At the r2SCAN meta-GGA level, a (100) slab of Cs1 Pd1 Rb1 Se2 [Imm2] (15.3 Å slab) shows a specific surface energy of 0.65 J/m2.